DFT results

When Ti replacing Al at the (112)[1-10] STGB in θ-CuAl2 (A = 0.83 nm² per solute) is calculated with RPBE (remark: not checked against measurements), the solute binding energy at the most stable site relative to a substitutional site in bulk CuAl2, negative if bound is -0.43 eV.
We ran r2SCAN+rVV10 on Cu substituting for Al at the coincidence interface of Al-terminated θ-CuAl2(001) with two sheets of graphene (substituting on the most compressed Al site, one antisite atom per 1.08 nm², matched at 3:20 surface cells, rotated by 15°, graphene strained by 3.5% and -0.4%) (remark: not checked against measurements; an idealized interface, with no sites tried inside the graphene) and found that its ΔE_seg from a substitutional site in bulk CuAl2 (negative = attractive) is -0.11 eV.